Simulation summary

HSE run on ordered Cd₀.₅Hg₀.₅C₂N₂Se₁.₅S₀.₅ (space group P1) (remark: doubtful: it includes the strain energy of another functional's geometry) finished: energy of mixing from CdHgC4N4Se4 and CdHgC4N4S4 in the I-4 structure = -0.285 meV/atom